We ran r²SCAN-D4/SMD//B3LYP-D4 on the aqueous cleavage of the Si-N bond of SiH-NH at a corner of the cage Si4(NH)6, whose other corners bear H (a cluster model of silicon nitride) by HF with H3O⁺ (3 further explicit waters, etchant at 1 mol/L, its parts already together, associative path) (remark: this method missed its lab check; in ωB97M-V/SMD it lies below a neighboring minimum, so is no barrier from that side) and found that its ΔG(separated reactants → TS1) for Si-F formation with 3 H transfers at 25 °C is -23.1 kJ mol⁻¹ and its free energy of the second transition state (Si–N bond breaking) relative to the isolated reactants at 25 °C is -85.3 kJ mol⁻¹.
We ran r²SCAN-D4/SMD//B3LYP-D4 on H2O2-mediated Nb–O bond scission in the Nb2O5 model cluster NbO(OH)2-ONbO(OH)2 in water without cleavage of the etchant's O–O bond (3 added explicit waters, c(etchant) = 1 mol/L, via initial addition of the new group to the metal) (remark: this method missed its lab check; in ωB97M-V/SMD it lies below a neighboring minimum, so is no barrier from that side; includes the metal's uptake of water; the metal may hold too few waters; forms with a further bridge, which can be much lower, were left out) and found that its activation free energy from the separated reactants to the first transition state (Nb–O bond formation) at 25 °C is -4.9 kJ mol⁻¹ and its G_rel of TS3 (Nb–O formation + H transfer, 25 °C, zero at isolated reactants) is -32.3 kJ mol⁻¹.
We ran ωB97M-V/SMD//B3LYP-D4 on H2O2-mediated Mo–O bond scission in the MoO3 model cluster MoO2(OH)-OMoO2OH in water without cleavage of the etchant's O–O bond (3 added explicit waters, c(etchant) = 1 mol/L, via initial addition of the new group to the metal) (remark: this method missed its lab check; no saddle was found, so a constrained structure stands in for it; includes the metal's uptake of water; the metal may hold too few waters; forms with a further bridge, which can be much lower, were left out) and found that its activation free energy from the separated reactants to the first transition state (Mo–O bond formation) at 25 °C is 31.1 kJ mol⁻¹.
We ran ωB97M-V/C-PCM//B3LYP-D4 on the aqueous oxidation of the Si-Si bond of SiH2(OH)-SiH(SiH3)2 (a cluster model of silicon) by peracetic acid (3 further explicit waters, etchant at 1 mol/L, multistep oxidation) (remark: this method missed its lab check; in ωB97M-V/SMD it lies below a neighboring minimum, so is no barrier from that side) and found that its G(TS1) − G(separated reactants) for Si–O bond formation with H transfer at 25 °C is 77.4 kJ mol⁻¹ and its TS2 free energy referenced to the free reactants (H-transfer step, T = 25 °C) is 75.7 kJ mol⁻¹.
We ran r²SCAN-D4/SMD//B3LYP-D4 on aqueous H2O2 oxidation of the Si-C bond in a Si(OH)3-CH3 cluster representing low-k SiCOH (reactants plus 3 explicit H2O, etchant conc. 1 M, multistep oxidative route) (remark: this method missed its lab check; in ωB97M-V/SMD it lies below a neighboring minimum, so is no barrier from that side) and found that its ΔG(separated reactants → TS1) for Si-O formation with 2 H transfers at 25 °C is 80.5 kJ mol⁻¹.
We ran ωB97M-V/SMD//B3LYP-D4 on Si–Ge bond oxidation in Si(SiH3)2(OH)-GeH3 (SiGe cluster model) by aqueous H2O2 (reactants plus 3 explicit H2O, etchant conc. 1 M, multistep oxidative route) (remark: this method missed its lab check; in ωB97M-V/SMD it lies below a neighboring minimum, so is no barrier from that side) and found that its G(TS1) − G(separated reactants) for Si–O bond formation with H transfer at 25 °C is 71.0 kJ mol⁻¹.
We ran PBE0-D3(BJ)/SMD//B3LYP-D4 on oxidation by aqueous H2O2 of the Si–H bond in SiGe modeled as a Si(GeH3)(SiH3)(OH)–H cluster (reactants plus 3 explicit H2O, etchant conc. 1 M, multistep oxidative route) (remark: this method missed its lab check; in ωB97M-V/SMD it lies below a neighboring minimum, so is no barrier from that side) and found that its G(TS1) − G(separated reactants) for Si–O bond formation with H transfer at 25 °C is 67.5 kJ mol⁻¹.
When the aqueous cleavage of the Si-H bond of Si(SiH3)(CH3)(OH)-H (a cluster model of silicon with carbon) by water (associative pathway in pure water, 3 extra explicit H2O) is calculated with ωB97M-V/C-PCM//B3LYP-D4 (remark: this method missed its lab check; in ωB97M-V/SMD it lies below a neighboring minimum, so is no barrier from that side), the G(TS1) − G(separated reactants) for Si–O bond formation with H transfer at 25 °C is 108.2 kJ mol⁻¹.
We ran LC-ωPBE-D3(BJ)/SMD//B3LYP-D4 on H2SO4-mediated Al–O bond scission in the Al2O3 model cluster Al(OH)2(H2O)-OAl(OH)2(H2O) in water (with 3 extra waters treated explicitly, 1 mol L⁻¹ preassembled etchant, metal first coordinates the incoming group) (remark: this method missed its lab check; in ωB97M-V/SMD it lies below a neighboring minimum, so is no barrier from that side; includes the metal's uptake of water; the metal may hold too few waters; forms with a further bridge, which can be much lower, were left out) and found that its activation free energy from the separated reactants to the first transition state (Al–O bond formation) at 25 °C is -37.8 kJ mol⁻¹.
When the F⁻ pathway for Si–O cleavage of the SiO_xN_y model cluster SiF3-OSi(NH2)3 in water (microsolvated by 3 extra waters, 1 mol/L etchant, associative route) is calculated with PBE0-D3(BJ)/SMD//B3LYP-D4 (remark: this method missed its lab check; no saddle was found, so a constrained structure stands in for it; in ωB97M-V/SMD it lies below a neighboring minimum, so is no barrier from that side), the activation free energy from the separated reactants to the first transition state (Si–F bond formation) at 25 °C is 31.6 kJ mol⁻¹.
When the cleavage of the Si–O bond by aqueous HF2⁻ in the SiF3-OSi(OSiH3)3 cluster model of SiO2 (microsolvated by 3 extra waters, 1 mol/L etchant, associative route) is calculated with ωB97M-V/SMD//B3LYP-D4 (remark: this method missed its lab check; no saddle was found, so a constrained structure stands in for it), the activation free energy from the separated reactants to the first transition state (Si–F bond formation) at 25 °C is 24.1 kJ mol⁻¹ and the free energy of the Si–O bond-breaking transition state TS4 relative to the isolated reactants at 25 °C is -29.6 kJ mol⁻¹.
When the rupture by the aqueous OH⁻ anion of the silicon-silicon bond in the Si(OSiH3)(SiH3)2-SiH3 cluster used to model silicon covered by its native oxide (microsolvated by 3 extra waters, 1 mol/L etchant, associative route) is calculated with ωB97M-V/SMD//B3LYP-D4 (remark: this method missed its lab check; in ωB97M-V/SMD it lies below a neighboring minimum, so is no barrier from that side), the G(TS1) − G(separated reactants) for Si–O bond formation with H transfer at 25 °C is 30.5 kJ mol⁻¹ and the free energy of the third activated complex (H transfer) relative to the sum of the individual reactant free energies at 25 °C is 5.1 kJ mol⁻¹.
We ran ωB97M-V/C-PCM//B3LYP-D4 on the cleavage of the Si–H bond in the SiGe cluster model Si(GeH3)F2–H by HF in aqueous solution (microsolvated by 3 extra waters, 1 mol/L etchant, associative route) (remark: this method missed its lab check; in ωB97M-V/SMD it lies below a neighboring minimum, so is no barrier from that side) and found that its G(TS1) − G(separated reactants) for Si–F bond formation with H transfer at 25 °C is 31.2 kJ mol⁻¹.
When the aqueous cleavage of the Si-O bond of SiF3-OSi(OH)F2 (a cluster model of SiO2) by water (3 further explicit waters, in pure water, associative path) is calculated with PBE0-D3(BJ)/SMD//B3LYP-D4 (remark: this method missed its lab check; no saddle was found, so a constrained structure stands in for it; in ωB97M-V/SMD it lies below a neighboring minimum, so is no barrier from that side), the activation free energy from the separated reactants to the first transition state (Si–O bond formation) at 25 °C is 7.8 kJ mol⁻¹.
We ran LC-ωPBE-D3(BJ)/SMD//B3LYP-D4 on the aqueous cleavage of the Si-Ge bond of SiH2F-GeH3 (a cluster model of SiGe) by HF2⁻ (3 further explicit waters, etchant at 1 mol/L, associative path) (remark: this method missed its lab check; no saddle was found, so a constrained structure stands in for it) and found that its activation free energy from the separated reactants to the first transition state (Si–F bond formation) at 25 °C is 32.4 kJ mol⁻¹.
When the aqueous oxidation of the Si-H bond of Si(OSiH3)2(SiH3)-H (a cluster model of silicon's native oxide) by H2O2 (reactants plus 3 explicit H2O, etchant conc. 1 M, multistep oxidative route) is calculated with r²SCAN-D4/SMD//B3LYP-D4 (remark: this method missed its lab check; in ωB97M-V/SMD it lies below a neighboring minimum, so is no barrier from that side), the G(TS1) − G(separated reactants) for Si–O bond formation with H transfer at 25 °C is 49.6 kJ mol⁻¹.